Relaxed structures from a DFT study of interstitial Ag in B4C (Cm)

They can include metastable forms and reference structures, such as a clean host or a free molecule. Learned potentials proposed many of the starting structures, and made any amorphous part.

A periodic cell (AgB252C63, charge +1), relaxed in r2SCAN with forces of up to 0.12 eV/Å left:
316
Lattice="1.4589 0 13.2618 -10.6971 -8.391 -4.4211 10.6971 -8.391 4.4211" pbc="T T T"
B -8.328 -9.292 -3.077
B -8.328 -7.49 -3.077
B -5.381 -9.77 -2.153
B -5.38 -7.012 -2.153
B -4.504 -11.192 -1.636
B -8.883 -8.391 -1.63
B -4.504 -5.59 -1.636
B -6.299 -11.191 -1.519
B -6.299 -5.592 -1.519
C -5.252 -8.391 -1.342
B -2.211 -11.2 -0.861
B -6.594 -8.391 -0.859
B -2.211 -5.582 -0.861
C -3.55 -11.198 -0.355
C -3.55 -5.585 -0.355
C -7.93 -8.391 -0.345
C -2.647 -8.391 -0.065
C -2.647 -13.982 -0.021
B -4.369 -8.391 -0.039
C -2.647 -2.8 -0.021
B 0.849 -15.348 0.535
B 0.869 -12.626 0.522
B -3.505 -12.548 0.523
B -7.883 -9.751 0.518
B -3.5 -9.835 0.491
B 0.887 -9.755 0.508
B -7.883 -7.032 0.518
B 0.888 -7.028 0.508
B -3.5 -6.947 0.49
B -3.505 -4.234 0.523
B 0.869 -4.157 0.522
B 0.85 -1.435 0.534
B -1.999 -14.881 1.349
B -1.995 -13.078 1.347
B 2.386 -12.096 1.334
B -6.375 -10.289 1.331
B 2.398 -10.3 1.324
B -1.986 -9.299 1.294
B -1.986 -7.482 1.293
B -6.375 -6.493 1.331
B 2.398 -6.483 1.324
B 2.386 -4.686 1.334
B -1.994 -3.704 1.347
B -1.999 -1.902 1.349
B -0.586 -15.874 1.447
B -0.568 -12.091 1.431
B -0.557 -10.274 1.42
B -4.95 -9.31 1.382
B -4.95 -7.472 1.382
B -0.556 -6.509 1.42
B -0.568 -4.692 1.431
B -0.585 -0.909 1.447
B -3.426 -9.816 2.237
B -3.426 -6.966 2.236
B 0.938 -15.36 2.279
B -3.435 -12.559 2.275
B 0.952 -12.612 2.267
B 5.32 -12.56 2.271
B -7.814 -9.768 2.266
B 0.98 -9.772 2.252
B 5.323 -9.813 2.272
B -7.814 -7.014 2.265
B 0.98 -7.01 2.252
B 5.323 -6.969 2.272
B -3.435 -4.223 2.275
B 0.952 -4.17 2.267
B 5.32 -4.222 2.271
B 0.938 -1.423 2.278
B -2.487 -8.391 2.688
B -2.557 -13.982 2.793
B 1.835 -11.194 2.782
B -4.448 -8.391 2.804
B 6.197 -8.391 2.79
B 1.835 -5.588 2.782
B -2.557 -2.8 2.792
B 0.041 -11.192 2.896
B 4.408 -8.392 2.903
B 0.041 -5.591 2.896
C 1.233 -8.391 3.045
C 1.077 -13.981 3.096
C -3.304 -11.175 3.102
C 5.457 -11.188 3.098
C -7.745 -8.391 3.079
C -3.304 -5.607 3.101
C 5.457 -5.595 3.098
C 1.077 -2.801 3.096
B -0.101 -8.391 3.448
B -0.265 -14.001 3.566
B -4.655 -11.197 3.574
B 4.116 -11.189 3.572
B -9.084 -8.391 3.559
B 8.469 -8.391 3.581
B -4.655 -5.585 3.574
B 4.115 -5.593 3.572
B -0.266 -2.781 3.566
C -1.403 -8.389 3.975
C -1.601 -13.998 4.077
C -5.994 -11.187 4.084
C 2.778 -11.19 4.077
C 7.134 -8.391 4.089
C -5.994 -5.595 4.084
C 2.777 -5.593 4.077
C -1.602 -2.785 4.077
C -5.312 -8.389 4.266
B 1.945 -13.984 4.417
C 3.676 -13.985 4.392
B -2.417 -11.218 4.421
C -0.674 -11.215 4.391
B 6.32 -11.189 4.423
B -6.919 -8.391 4.422
B 1.998 -8.391 4.416
C 3.713 -8.391 4.405
B 10.668 -8.391 4.435
B -2.418 -5.565 4.42
C -0.673 -5.568 4.391
B 6.32 -5.594 4.423
B 1.945 -2.799 4.417
C 3.676 -2.797 4.393
Ag -3.238 -8.4 4.829
B -1.539 -12.648 4.941
B 2.821 -12.549 4.942
B -5.979 -9.822 4.948
B -1.436 -9.806 4.917
B 2.843 -9.831 4.945
B 7.191 -9.754 4.949
B -5.98 -6.959 4.948
B -1.438 -6.976 4.917
B 2.843 -6.952 4.945
B 7.191 -7.029 4.949
B 2.821 -4.233 4.942
B -1.539 -4.135 4.941
B -0.051 -15.882 5.768
B 1.372 -14.891 5.849
B 4.327 -13.086 5.763
B -0.031 -12.11 5.77
B -0.006 -10.308 5.783
B 1.4 -9.3 5.847
B 4.345 -9.292 5.77
B 1.399 -7.482 5.847
B 4.345 -7.49 5.77
B -0.006 -6.475 5.783
B -0.032 -4.673 5.771
B 4.327 -3.696 5.763
B 1.371 -1.891 5.849
B -0.051 -0.9 5.767
B 1.382 -13.082 5.851
B -2.982 -12.139 5.851
B 5.749 -12.101 5.854
B -3.001 -10.381 5.919
B 5.754 -10.284 5.859
B -7.445 -9.299 5.867
B -7.445 -7.483 5.868
B 5.754 -6.499 5.859
B -3.001 -6.405 5.916
B 5.749 -4.682 5.854
B -2.983 -4.646 5.851
B 1.383 -3.7 5.851
B -4.546 -9.476 5.972
B -4.546 -7.311 5.966
B -1.463 -12.633 6.695
B 2.892 -12.564 6.692
B -5.97 -9.829 6.74
B -1.453 -9.787 6.699
B 2.906 -9.814 6.692
B 7.266 -9.768 6.697
B -5.968 -6.953 6.739
B -1.453 -6.996 6.698
B 2.906 -6.968 6.693
B 7.266 -7.014 6.697
B 2.892 -4.218 6.692
B -1.464 -4.15 6.695
B 3.764 -13.988 7.208
B -0.585 -11.207 7.219
B 3.779 -8.391 7.212
B -0.585 -5.576 7.218
B 3.764 -2.794 7.208
B 1.966 -13.987 7.323
B -2.379 -11.216 7.342
B 6.345 -11.191 7.328
B -5.062 -8.391 7.269
B 1.982 -8.392 7.319
B 10.714 -8.392 7.335
B -2.38 -5.569 7.341
B 6.344 -5.592 7.328
B 1.966 -2.796 7.323
B -6.861 -8.391 7.35
C -1.357 -13.995 7.524
C -5.769 -11.215 7.545
C 3.028 -11.188 7.515
C -1.368 -8.391 7.509
C 7.397 -8.391 7.519
C -5.768 -5.567 7.545
C 3.028 -5.594 7.515
C -1.357 -2.788 7.524
B 1.692 -11.195 8.004
B -2.705 -8.391 8.027
B 6.056 -8.391 7.998
B 1.691 -5.587 8.004
C 0.353 -11.197 8.508
C -4.054 -8.391 8.514
C 4.718 -8.391 8.505
C 0.352 -5.586 8.508
B -0.494 -13.986 8.847
C 1.238 -13.989 8.82
B -4.867 -11.192 8.842
C -3.127 -11.196 8.817
B 3.891 -11.188 8.84
C 5.623 -11.188 8.818
C -7.547 -8.391 8.83
B -0.483 -8.392 8.831
C 1.25 -8.391 8.806
B 8.261 -8.391 8.842
C 9.996 -8.391 8.824
B -4.866 -5.591 8.842
C -3.127 -5.587 8.816
B 3.891 -5.595 8.84
C 5.623 -5.594 8.818
B -0.494 -2.797 8.847
C 1.238 -2.794 8.821
B 0.364 -15.421 9.375
B -3.993 -12.63 9.363
B 0.385 -12.553 9.37
B 4.761 -12.624 9.366
B -3.993 -9.758 9.367
B 0.391 -9.829 9.358
B 4.763 -9.751 9.365
B 9.137 -9.823 9.367
B -3.992 -7.025 9.367
B 0.391 -6.954 9.358
B 4.763 -7.032 9.365
B 9.137 -6.96 9.367
B -3.993 -4.154 9.363
B 0.385 -4.23 9.37
B 4.761 -4.159 9.366
B 0.364 -1.362 9.375
B 1.862 -14.884 10.195
B 1.889 -13.088 10.191
B -2.485 -12.09 10.182
B 6.272 -12.08 10.186
B -2.482 -10.29 10.181
B 6.269 -10.285 10.186
B 1.898 -9.29 10.177
B 1.898 -7.492 10.177
B -2.482 -6.492 10.181
B 6.27 -6.497 10.185
B -2.485 -4.693 10.182
B 6.272 -4.702 10.186
B 1.889 -3.695 10.191
B 1.861 -1.898 10.195
B -1.071 -14.888 10.28
B -1.065 -13.073 10.275
B 3.315 -12.096 10.272
B -5.44 -10.282 10.272
B 3.318 -10.277 10.269
B -1.055 -9.302 10.261
B 7.691 -9.3 10.273
B -1.056 -7.481 10.261
B 7.69 -7.483 10.274
B -5.439 -6.501 10.272
B 3.319 -6.505 10.269
B 3.315 -4.686 10.273
B -1.065 -3.71 10.275
B -1.071 -1.895 10.28
B 0.437 -15.406 11.123
B 0.451 -12.561 11.116
B 4.831 -12.605 11.113
B 0.462 -9.813 11.105
B 4.834 -9.764 11.112
B 9.207 -9.811 11.114
B 0.462 -6.969 11.105
B 4.834 -7.018 11.112
B 9.207 -6.972 11.115
B 0.452 -4.221 11.116
B 4.83 -4.177 11.113
B 0.437 -1.377 11.123
B 1.314 -13.985 11.638
B 5.708 -11.185 11.632
B 1.336 -8.391 11.622
B 10.074 -8.391 11.635
B 5.708 -5.597 11.632
B 1.314 -2.797 11.638
B -0.476 -13.981 11.749
B 3.912 -11.187 11.737
B -0.46 -8.392 11.721
B 8.282 -8.392 11.743
B 3.912 -5.596 11.737
B -0.476 -2.802 11.749
C 0.593 -11.183 11.936
C 4.97 -8.391 11.937
C 0.593 -5.599 11.936
B 3.591 -13.968 12.445
B 7.996 -11.176 12.421
B 3.627 -8.391 12.407
B 7.996 -5.606 12.421
B 3.59 -2.815 12.446
C 2.251 -13.991 12.932
C 6.657 -11.186 12.921
C 2.288 -8.391 12.91
C 10.996 -8.391 12.943
C 6.656 -5.597 12.921
C 2.25 -2.792 12.932
C 3.197 -11.195 13.226
C 7.569 -8.391 13.237
C 3.197 -5.588 13.226
B 1.466 -11.187 13.253
B 5.838 -8.391 13.259
B 1.466 -5.596 13.253
B 6.709 -9.825 13.785
B 6.709 -6.957 13.785
B 8.215 -9.292 14.605
B 8.215 -7.491 14.606
B 5.264 -13.077 14.693
B 5.269 -9.301 14.689
B 5.268 -7.482 14.69
B 5.265 -3.706 14.694
C 11.269 -8.391 16.368

A periodic cell (AgB96C24, charge +1), relaxed in r2SCAN with forces of up to 0.33 eV/Å left:
121
Lattice="-4.8622 0 8.8409 -8.7521 -5.594 -0.0004 8.7521 -5.594 0.0004" pbc="T T T"
B 1.018 -9.836 0.446
B 1.029 -6.943 0.44
B -3.577 -6.936 0.515
B 5.268 -6.948 0.519
B -3.48 -4.233 0.518
B 5.177 -4.249 0.516
B 0.893 -4.13 0.511
B 0.894 -1.458 0.512
Ag -0.485 -8.382 0.985
B -6.371 -6.513 1.345
B 2.381 -4.672 1.342
B -1.983 -3.683 1.34
B -1.984 -1.905 1.338
B -2.165 -9.43 1.402
B -4.994 -7.492 1.432
B 3.83 -7.479 1.423
B -2.169 -7.347 1.406
B 2.428 -6.473 1.355
B -6.324 -4.712 1.351
B -0.548 -4.622 1.422
B -4.92 -3.702 1.424
B 3.759 -3.691 1.435
B -0.548 -0.964 1.427
B -0.612 -10.438 1.463
B -0.617 -6.334 1.468
B -3.527 -6.952 2.306
B 0.995 -6.975 2.281
B 5.332 -6.966 2.266
B -7.758 -4.209 2.282
B -3.418 -4.215 2.265
B 5.23 -4.229 2.305
B 0.964 -4.148 2.269
B 0.966 -1.439 2.271
B -2.636 -8.386 2.816
B -6.91 -5.613 2.793
B 1.843 -5.568 2.793
B -2.546 -2.792 2.785
B -4.412 -8.389 2.918
B -8.704 -5.619 2.909
B 0.048 -5.564 2.907
B -4.338 -2.794 2.896
C 1.089 -8.39 3.111
C -3.32 -5.573 3.111
C 5.434 -5.608 3.11
C 1.081 -2.795 3.105
B -0.253 -8.389 3.638
B -4.651 -5.575 3.606
B 4.103 -5.606 3.607
B -0.265 -2.795 3.576
C -1.621 -8.388 4.062
C -5.992 -5.599 4.092
C 2.762 -5.583 4.092
C -1.604 -2.793 4.074
B -6.814 -8.387 4.427
C -5.109 -8.387 4.392
B -11.176 -5.592 4.41
C -9.441 -5.604 4.383
B -2.423 -5.591 4.409
C -0.688 -5.575 4.381
B -6.781 -2.796 4.423
C -5.062 -2.795 4.387
B -1.55 -9.753 4.928
B -1.547 -7.022 4.927
B 2.824 -6.95 4.945
B -5.93 -4.235 4.945
B -1.553 -4.152 4.933
B 2.809 -4.231 4.949
B -1.552 -1.436 4.933
B -5.943 -6.951 4.951
B -4.429 -9.293 5.737
B -4.427 -7.489 5.737
B -0.035 -6.487 5.739
B -8.787 -4.699 5.739
B -2.994 -10.27 5.844
B 1.384 -7.479 5.847
B -8.796 -6.496 5.753
B -2.993 -6.504 5.844
B -2.992 -4.684 5.843
B -0.043 -4.688 5.751
B -7.369 -3.702 5.849
B -4.418 -3.699 5.758
B -4.417 -1.895 5.756
B -2.993 -0.902 5.846
B -7.379 -7.477 5.854
B 1.371 -3.7 5.854
B -1.46 -9.765 6.671
B -5.859 -6.964 6.696
B -1.458 -7.011 6.669
B 2.896 -6.967 6.689
B -5.857 -4.217 6.689
B -1.474 -4.167 6.674
B 2.892 -4.221 6.694
B -1.474 -1.421 6.675
B -4.962 -8.39 7.157
B -9.352 -5.591 7.191
B -0.6 -5.59 7.191
B -4.981 -2.795 7.203
B -6.804 -8.389 7.319
B -11.136 -5.606 7.308
B -2.383 -5.576 7.308
B -6.771 -2.795 7.322
C -1.217 -8.387 7.471
C -5.725 -5.587 7.523
C 3.026 -5.598 7.523
C -1.367 -2.794 7.492
B -2.564 -8.392 7.849
B -7.074 -5.595 7.993
B 1.678 -5.587 7.994
B -2.709 -2.793 7.953
C -3.883 -8.39 8.345
C -8.421 -5.589 8.488
C 0.33 -5.592 8.487
C -4.031 -2.793 8.487
C -7.614 -8.39 8.8
C -11.846 -5.636 8.798
B -4.839 -5.55 8.83
C -3.094 -5.543 8.797
B -9.195 -2.795 8.832
C -7.479 -2.793 8.816
B -0.538 -2.796 8.831
B -4.841 -0.041 8.83

A periodic cell (AgB96C24, charge -1), relaxed in r2SCAN with forces of up to 0.13 eV/Å left:
121
Lattice="-4.8622 0 8.8409 -8.7521 -5.594 -0.0004 8.7521 -5.594 0.0004" pbc="T T T"
B -4.387 -2.795 0.026
B 0.825 -9.72 0.525
B 0.83 -7.06 0.526
B 5.246 -6.96 0.539
B -3.451 -6.92 0.54
B 5.297 -4.26 0.546
B -3.5 -4.222 0.539
B 0.801 -4.194 0.505
B 0.805 -1.399 0.504
B -6.442 -6.286 1.338
B 2.311 -4.902 1.341
B -2.004 -3.691 1.336
B -2.006 -1.899 1.333
B -0.6 -10.26 1.424
B -1.976 -9.291 1.358
B -1.976 -7.485 1.355
B 2.308 -6.612 1.375
B -0.598 -6.52 1.428
B -0.615 -4.707 1.424
B -6.445 -4.576 1.372
B -0.613 -0.884 1.426
B 3.8 -7.492 1.465
B -4.95 -3.692 1.465
B -4.809 -6.813 1.62
B 3.941 -4.389 1.643
Ag 2.692 -2.8 1.557
B 0.873 -9.733 2.288
B 0.875 -7.046 2.288
B 5.342 -6.949 2.299
B -3.407 -4.233 2.297
B 0.87 -4.228 2.285
B 0.874 -1.362 2.283
B -3.297 -9.881 2.359
B -3.304 -6.898 2.356
B -2.493 -8.39 2.796
B 1.743 -5.652 2.836
B -7.008 -5.533 2.832
B -2.557 -2.794 2.8
B -8.779 -5.567 2.924
B -0.027 -5.62 2.926
B -4.335 -2.796 2.919
B -4.263 -8.394 2.99
C 1.057 -8.39 3.123
B -4.645 -5.815 3.081
B 4.102 -5.383 3.081
C 1.03 -2.796 3.123
C -3.178 -5.551 3.154
C 5.576 -5.632 3.157
B -0.263 -8.392 3.632
B -0.302 -2.796 3.611
C -5.906 -5.61 3.981
C 2.843 -5.582 3.988
C -1.597 -8.39 4.129
C -1.629 -2.795 4.117
B -6.806 -8.389 4.437
C -5.043 -8.388 4.432
C -9.465 -5.589 4.432
C -0.713 -5.596 4.433
B -6.77 -2.798 4.408
C -5.049 -2.796 4.388
B -2.436 -5.567 4.478
B -2.436 -0.028 4.477
B -5.919 -6.931 4.908
B 2.872 -6.918 4.887
B -5.876 -4.272 4.884
B 2.835 -4.256 4.907
B -1.567 -9.755 4.98
B -1.564 -7.024 4.978
B -1.556 -4.154 4.989
B -1.551 -1.437 4.989
B -4.434 -9.297 5.78
B -7.373 -7.475 5.845
B -4.433 -7.487 5.78
B 1.401 -7.473 5.823
B -8.796 -6.491 5.786
B -0.042 -6.497 5.78
B -8.795 -4.691 5.777
B -0.043 -4.699 5.784
B -7.352 -3.715 5.823
B -4.418 -3.701 5.759
B 1.379 -3.712 5.843
B -4.418 -1.898 5.758
B -3.009 -10.282 5.879
B -3.007 -6.499 5.883
B -3.001 -4.678 5.893
B -3 -0.912 5.894
B -1.486 -9.761 6.718
B -10.23 -7.006 6.731
B -5.875 -6.965 6.679
B -1.484 -7.019 6.717
B 2.899 -6.96 6.663
B -5.854 -4.23 6.66
B -1.479 -4.176 6.732
B 2.875 -4.224 6.677
B -5.017 -8.392 7.205
B -9.358 -5.582 7.236
B -0.604 -5.6 7.236
B -5.008 -2.798 7.184
B -6.804 -8.394 7.314
B -11.164 -5.577 7.347
B -2.41 -5.609 7.35
B -6.786 -2.797 7.298
C -5.738 -5.598 7.499
C 3.011 -5.591 7.5
C -1.374 -8.39 7.551
C -1.345 -2.792 7.563
B -2.733 -2.796 7.911
B -2.728 -8.39 8.003
B -7.066 -5.573 8.004
B 1.685 -5.606 8.011
C -4.079 -8.389 8.486
C -8.398 -5.557 8.503
C 0.353 -5.62 8.505
C -4.064 -2.795 8.48
B -9.183 -8.382 8.834
C -7.539 -8.386 8.834
B -4.901 -5.62 8.831
C -3.17 -5.635 8.818
B 3.852 -5.57 8.83
C -11.923 -5.546 8.816
C -7.509 -2.792 8.81

A periodic cell (AgB96C24, charge -1), relaxed in r2SCAN with forces of up to 0.17 eV/Å left:
121
Lattice="-4.8622 0 8.8409 -8.7521 -5.594 -0.0004 8.7521 -5.594 0.0004" pbc="T T T"
B 0.017 -5.553 0.02
B -4.378 -2.786 0.031
C -2.65 -2.787 0.016
B 5.334 -4.24 0.448
B 0.876 -9.704 0.503
B 0.892 -6.993 0.523
B -3.431 -6.92 0.506
B 0.886 -4.123 0.548
B 0.852 -1.394 0.52
B 5.242 -6.95 0.554
B -3.515 -4.229 0.568
B -4.872 -7.409 1.23
B -1.914 -9.266 1.257
B -1.936 -7.458 1.318
B -6.369 -6.408 1.251
B -6.377 -4.644 1.346
B -0.544 -10.237 1.393
B -0.538 -6.476 1.426
B 2.396 -6.473 1.362
B -0.571 -4.678 1.448
B 2.417 -4.679 1.358
B -2.017 -3.71 1.4
B 3.92 -3.73 1.361
B -2.02 -1.893 1.375
B -0.606 -0.859 1.419
B 3.802 -7.467 1.453
B -4.958 -3.686 1.458
B 5.489 -4.312 2.151
B 0.933 -9.714 2.263
B -3.366 -6.977 2.274
B 0.958 -6.985 2.277
B 5.294 -6.96 2.313
B -3.493 -4.257 2.343
B 0.924 -4.175 2.284
B 0.86 -1.358 2.258
B -2.412 -8.398 2.725
B 1.85 -5.577 2.821
B -6.952 -5.506 2.803
B -2.606 -2.802 2.821
B -4.043 -8.612 2.892
B 0.031 -5.582 2.91
B -8.753 -5.544 2.896
B -4.387 -2.784 2.928
Ag -5.832 -7.735 3.04
C 1.087 -8.355 3.101
C 5.426 -5.604 3.078
C 0.874 -2.801 3.089
C -3.399 -5.644 3.18
B -0.233 -8.355 3.616
B -0.428 -2.775 3.601
B 4.13 -5.14 3.733
B -4.686 -5.902 3.958
C -1.573 -8.371 4.099
C 2.736 -5.622 4.129
C -6.078 -5.443 4.143
C -4.613 -9.235 4.208
C -1.718 -2.766 4.155
B -2.462 -11.159 4.407
C -9.466 -5.561 4.408
B -2.436 -5.58 4.433
C -0.705 -5.565 4.406
C -5.09 -2.754 4.425
B 1.924 -8.346 4.453
B 1.677 -2.809 4.549
B 2.798 -6.934 4.95
B 2.703 -4.25 4.943
B -1.57 -9.735 4.955
B -1.576 -7.007 4.962
B -5.957 -4.142 4.976
B -1.579 -4.141 4.973
B -1.599 -1.392 4.973
B -6.012 -6.767 5.056
B -4.394 -9.19 5.76
B -4.486 -7.281 5.785
B -8.838 -6.451 5.796
B -0.066 -6.469 5.779
B -8.816 -4.663 5.785
B -0.067 -4.677 5.8
B -4.439 -3.656 5.788
B -4.445 -1.859 5.78
B -3.008 -10.256 5.901
B -7.42 -7.4 5.91
B 1.36 -7.445 5.881
B -3.003 -6.438 5.904
B -3.007 -4.652 5.881
B -7.395 -3.655 5.896
B 1.338 -3.673 5.932
B -3.031 -0.863 5.875
B -5.845 -9.769 6.673
B -1.495 -9.735 6.709
B -10.259 -6.982 6.711
B -1.493 -6.995 6.714
B 2.882 -6.927 6.706
B -5.874 -4.16 6.724
B -1.494 -4.152 6.709
B -5.908 -6.872 6.751
B -4.971 -8.291 7.165
B -9.381 -5.564 7.234
B -0.618 -5.581 7.226
B -4.995 -2.752 7.232
B -6.756 -8.343 7.329
B -11.164 -5.564 7.338
B -2.397 -5.56 7.355
B -6.794 -2.757 7.364
C -1.346 -8.369 7.54
C 3.039 -5.537 7.512
C -1.345 -2.778 7.511
C -5.731 -5.505 7.577
B -2.694 -8.352 7.991
B 1.694 -5.603 7.951
B -7.074 -5.534 8.006
B -2.685 -2.762 8.002
C -4.036 -8.342 8.479
C -8.413 -5.555 8.501
C 0.366 -5.62 8.476
C -4.027 -2.759 8.515
B -4.866 -11.145 8.827
B -9.178 -8.392 8.79
C -7.439 -8.367 8.785
C -3.119 -5.559 8.835
C -11.898 -5.538 8.801

A periodic cell (AgB96C24, charge -3), relaxed in r2SCAN with forces of up to 0.21 eV/Å left:
121
Lattice="-4.8622 0 8.8409 -8.7521 -5.594 -0.0004 8.7521 -5.594 0.0004" pbc="T T T"
B 8.676 -5.597 0.01
B 0.86 -9.779 0.535
B 0.929 -7.056 0.459
B -3.494 -6.953 0.509
B 5.239 -6.909 0.472
B -3.525 -4.196 0.491
B 5.284 -4.242 0.475
B 0.922 -4.145 0.525
B 0.852 -1.438 0.556
B -0.534 -4.607 1.218
B -2.01 -3.62 1.249
B -1.985 -9.297 1.334
B -1.973 -7.508 1.33
B 2.442 -6.49 1.251
B 2.422 -4.688 1.314
B -2.013 -1.856 1.329
B -0.576 -10.282 1.444
B -4.956 -7.506 1.41
B 3.819 -7.456 1.367
B -6.392 -6.528 1.386
B -0.481 -6.549 1.38
B -6.391 -4.719 1.353
B -4.991 -3.667 1.384
B 3.834 -3.712 1.39
B -0.59 -0.904 1.449
B 1.095 -7.138 2.165
B -3.47 -6.993 2.229
B 5.297 -6.935 2.237
B -3.527 -4.169 2.214
B 5.326 -4.209 2.24
B -7.816 -4.193 2.301
B 0.988 -4.21 2.294
B 0.883 -1.48 2.341
B 1.957 -5.625 2.728
B -2.54 -8.398 2.781
B -6.926 -5.62 2.821
B -2.589 -2.725 2.778
B -4.353 -8.395 2.875
B -8.737 -5.598 2.916
C -3.53 -5.603 2.931
B -4.386 -2.77 2.869
B 0.356 -5.905 3.026
Ag -1.445 -5.062 3.004
C 1.06 -8.441 3.084
C 5.466 -5.574 3.078
C 0.956 -2.873 3.189
B 4.151 -5.57 3.598
B -0.223 -7.97 3.784
B -4.57 -5.536 3.887
B -0.345 -3.217 3.964
C -1.659 -8.423 4.084
C -6.014 -5.572 4.143
C 2.82 -5.591 4.096
C -1.725 -2.675 4.114
C -0.178 -6.533 4.341
B -2.44 -11.158 4.427
C -5.084 -8.38 4.386
B 1.935 -8.384 4.407
C -9.455 -5.559 4.405
C -5.092 -2.783 4.395
B 1.932 -2.792 4.427
B -2.854 -5.575 4.517
B -1.695 -6.995 4.843
B -1.59 -9.725 4.925
B 2.801 -4.217 4.947
B -1.567 -1.369 4.942
B 2.849 -6.962 4.956
B -5.945 -6.938 4.962
B -5.976 -4.215 4.977
B -1.685 -4.022 5.004
B -4.446 -9.29 5.76
B -4.433 -7.51 5.787
B -8.806 -6.455 5.765
B -8.823 -4.649 5.763
B -0.112 -4.478 5.795
B -4.463 -3.67 5.805
B -4.398 -1.899 5.776
B -3.018 -10.263 5.857
B -7.367 -7.446 5.87
B -3.022 -6.517 5.893
B 0.117 -6.307 5.859
B -3.098 -4.627 5.896
B -7.398 -3.647 5.874
B 1.364 -3.63 5.908
B -2.997 -0.879 5.868
B 1.446 -7.417 5.972
B -1.453 -6.958 6.638
B -1.504 -9.731 6.684
B -10.239 -6.967 6.695
B -5.857 -6.968 6.697
B -5.881 -4.197 6.716
B 2.88 -4.229 6.695
B -1.531 -4.091 6.72
B -5.773 -1.365 6.708
B -4.993 -8.406 7.215
B -9.375 -5.555 7.207
B -0.677 -5.508 7.202
B -4.965 -2.789 7.234
B -6.766 -8.377 7.338
B -11.177 -5.571 7.339
B -2.445 -5.545 7.301
B -6.744 -2.78 7.349
C -1.339 -8.338 7.481
C -5.723 -5.598 7.51
C 2.98 -5.598 7.503
C -1.355 -2.714 7.544
B 1.499 -5.753 7.551
B -2.68 -8.383 7.933
B -7.065 -5.575 7.991
B -2.686 -2.776 7.998
C 0.326 -5.571 8.447
C -4.008 -8.434 8.469
C -8.41 -5.571 8.489
C -4.017 -2.784 8.513
B -9.22 -8.383 8.828
C -7.493 -8.393 8.805
B -0.493 -8.357 8.799
C -11.911 -5.606 8.832
B -4.825 -5.612 8.806
C -3.097 -5.589 8.78
C -7.517 -2.738 8.791

A periodic cell (AgB96C24, charge -3), relaxed in r2SCAN with forces of up to 0.20 eV/Å left:
121
Lattice="-4.8622 0 8.8409 -8.7521 -5.594 -0.0004 8.7521 -5.594 0.0004" pbc="T T T"
B -0.01 -11.156 0.005
B -0.018 -5.601 0.02
C -2.525 -2.808 0.029
B 0.896 -9.746 0.506
B 0.893 -6.997 0.507
B -3.47 -6.934 0.507
B 5.284 -6.919 0.466
B -3.479 -4.244 0.491
B 5.304 -4.246 0.476
B 0.881 -4.146 0.536
B 0.899 -1.407 0.529
B -1.96 -9.278 1.327
B -1.964 -7.479 1.335
B -6.34 -6.48 1.349
B 2.397 -6.456 1.311
B -6.343 -4.683 1.323
B 2.399 -4.675 1.337
B -1.96 -1.876 1.338
B -0.546 -10.254 1.425
B -4.91 -7.485 1.419
B 3.842 -7.453 1.384
B -0.557 -6.486 1.433
B -0.558 -4.675 1.432
B -4.916 -3.673 1.391
B -1.971 -3.696 1.361
B 3.845 -3.701 1.41
B -0.544 -0.882 1.428
B -3.388 -9.802 2.247
B 0.977 -9.712 2.232
B 0.962 -6.986 2.22
B 5.354 -6.941 2.219
B -3.42 -4.201 2.236
B -7.789 -6.985 2.273
B -3.407 -6.97 2.258
B 0.953 -4.158 2.275
B -2.463 -8.382 2.791
B -6.917 -5.564 2.783
B 1.826 -5.578 2.775
B -2.533 -2.772 2.754
B -4.311 -8.388 2.891
C 1.158 -8.32 2.928
B -8.722 -5.558 2.892
B 0.011 -5.581 2.892
B -4.281 -2.769 2.851
C -3.358 -5.573 3.056
C 5.468 -5.589 3.064
C 1.066 -2.774 3.1
B -4.677 -5.557 3.59
B 4.128 -5.586 3.552
B -0.281 -2.781 3.564
B 0.061 -8.529 3.975
C 2.799 -5.538 4.041
C -1.516 -8.39 4.089
C -6.004 -5.589 4.11
C -1.626 -2.762 4.057
B 2.148 -8.337 4.16
C -0.81 -5.516 4.349
C -4.915 -2.688 4.328
B -6.816 -8.383 4.423
C -5.077 -8.383 4.384
C -9.496 -5.615 4.373
B -2.508 -5.564 4.383
B 6.298 -5.594 4.408
B 3.036 -6.94 4.849
B -1.643 -9.729 4.929
B -5.949 -6.957 4.948
B -1.675 -7.028 4.901
B 2.808 -4.224 4.943
B -1.627 -4.106 4.914
B -1.551 -1.415 4.92
B -6.095 -4.263 5.034
B -7.74 -3.647 5.081
B -4.46 -7.485 5.747
B -0.343 -6.286 5.701
B -8.869 -4.755 5.737
B -4.411 -3.662 5.678
B -4.311 -1.879 5.705
B -3.029 -10.282 5.834
B -4.446 -9.288 5.755
B -8.833 -6.512 5.772
B -3.08 -6.468 5.824
B -3.057 -4.654 5.799
B -0.148 -4.595 5.758
B -2.969 -0.907 5.834
B -7.381 -7.469 5.864
B 1.351 -3.688 5.862
Ag 1.239 -7.347 6.018
B -7.284 -4.149 6.494
B -1.507 -9.759 6.677
B -5.858 -6.954 6.711
B -1.59 -6.95 6.674
B 2.885 -4.229 6.701
B -1.576 -4.114 6.678
B -1.503 -1.408 6.687
B -5.609 -1.341 6.71
B -5.606 -4.269 6.755
B -4.99 -8.387 7.2
B -0.73 -5.516 7.226
B -4.843 -2.79 7.222
B -6.776 -8.383 7.326
B -11.174 -5.595 7.316
B -9.417 -5.61 7.257
B -2.487 -5.536 7.313
C -1.348 -8.358 7.489
C 3.079 -5.583 7.527
B -6.528 -2.886 7.504
C -1.33 -2.763 7.51
B 1.614 -5.888 7.602
C -5.672 -5.624 7.553
B -7.174 -5.316 7.646
B -2.682 -8.369 7.989
B -2.645 -2.774 8.017
C 0.363 -5.57 8.41
C -4.024 -8.372 8.483
C -8.399 -5.616 8.487
C -3.956 -2.781 8.551
B -9.196 -8.387 8.828
C -7.477 -8.378 8.808
B -0.437 -8.37 8.803
C -11.876 -5.592 8.808
C -3.156 -5.547 8.806
